DFT results

## CsBe₄As₃ [P4/mmm, no. 123]
r2SCAN+rVV10 results
volume: 18.6 Å³ per atom

## Hg₂WO₄ [C2/c, no. 15]
r2SCAN+rVV10 results
formation energy: -1.51 eV per atom
experimental value: Hg2WO4 (phase not stated): formation enthalpy = -958 kJ/mol, or -1.42 eV/atom (298 K)

## Ca2AgBiS4 [P21/m]
r²SCAN results
volume: 22.8 Å³ per atom

## K₅Ag₃F₁₂ [R-3, no. 148]
r²SCAN results
volume: 16.6 Å³ per atom

## Ba₂Mn₂Sb₂O [P6₃/mmc, no. 194]
r²SCAN results
density: 5.54 g/cm³
energy above competing phases: -46 meV/atom
cohesive energy: 4.02 eV/atom

## ScNiAl [Cmcm, no. 63]
PBE results
volume: 15.7 Å³ per atom

## Ba₂MnFeO₅ [Cc, no. 9]
r²SCAN results
formation energy: -2.42 eV per atom

## MoOsSi [Pnma, no. 62], ISPIN = 1
r²SCAN results
bulk modulus: 283 GPa

## Zr₃Ti₃RuZn₂ [P-62m, no. 189]
r²SCAN results
calculated band gap: 0.00 eV

## LiBaPdPb₂ [P4/nmm, no. 129]
r²SCAN results
formation energy: -0.54 eV per atom

## GePH [P213]
HSE06 results
calculated band gap: 2.90 eV

## Cr₃B₄ [Immm, no. 71]
PBE results
magnetic moment: 0.00 μB per atom

## Sr₂HgO₃ [Amm2, no. 38], metal: Li
r²SCAN results
reduction limit against Li: 2.25 V
capacity for Li of the first step of reduction: 126 mAh/g

## BaSiN₂ [Cmce, no. 64]
r2SCAN+rVV10 results
formation energy: -1.45 eV per atom

## CsSiCl₃ [R3m, no. 160]
HSE06 results
calculated least direct gap: 3.29 eV

## ZrGeTe [P-3m1]
PBE results
magnetic moment: 0.00 μB per atom